First-principles data

At the PBEsol+D3(BJ) level, BaAgSn (No. 129) shows a near-Fermi-level density of states (DOS, window half-width ≈ 0.2 eV) of 0.725 states/eV per atom.

According to r2SCAN, FeIr2Cd3 (P4/mmm) (remark: not the ground state) has a near-Fermi-level density of states (DOS, window half-width ≈ 0.2 eV) of 0.362 states/eV per atom, a spin polarisation in the vicinity of the Fermi level of -19.34 % and a largest single-site spin moment (m$_{max}$) of 3.153 μ_B.

According to r²SCAN-L, Ag$_3$CuAl$_2$ (No. 156) has a near-Fermi-level density of states (DOS, window half-width ≈ 0.2 eV) of 0.262 states/eV per atom.

At the AM05 level, MgCu2Ga (P4/mmm) (+3.6% shear strain between [100] and [001]) shows a near-Fermi-level density of states (DOS, window half-width ≈ 0.2 eV) of 0.269 states/eV per atom, a mean Fermi speed of 10.74 10⁵ m/s, a strain energy per atom of 3.762 meV atom⁻¹ and a τ of 2.459 GPa.

According to PBEsol, tau-manganese aluminum (No. 123) has a near-Fermi-level density of states (DOS, window half-width ≈ 0.2 eV) of 0.540 states/eV per atom, a mean Fermi speed of 4.674 10⁵ m/s, a spin polarisation in the vicinity of the Fermi level of -39.11 % and a largest single-site spin moment (m$_{max}$) of 2.295 μ_B. Experiment gives MnAl (τ, P4/mmm) an ordered moment of 1.94 μB (for Mn).

At the PBEsol level, Mg$_2$YAs$_2$ (No. 164) shows a near-Fermi-level density of states (DOS, window half-width ≈ 0.2 eV) of 0.337 states/eV per atom, a shear modulus (VRH average) of 38.88 GPa, a Young's modulus (Voigt–Reuss–Hill average) of 98.14 GPa, a single-crystal elastic constant C11 of 112.0 GPa, a single-crystal elastic constant C12 of 48.83 GPa and a single-crystal elastic constant C13 of 46.85 GPa.

According to PBEsol, Ti$_2$AuAg$_3$ (No. 99) (lattice parameters set to Sc$_2$AuAg$_3$ values) has a near-Fermi-level density of states (DOS, window half-width ≈ 0.2 eV) of 0.641 states/eV per atom, a spin polarisation in the vicinity of the Fermi level of 32.32 % and a largest single-site spin moment (m$_{max}$) of 0.458 μ_B.

At the HSE06 level, BiIrTi₆ (Pm3̄) (biaxial ε_∥ = +0.5%, (001) plane) shows a near-Fermi-level density of states (DOS, window half-width ≈ 0.2 eV) of 0.434 states/eV per atom, a strain energy per atom of 0.733 meV atom⁻¹ and a mean in-plane normal stress in the tension-positive convention of 1.420 GPa.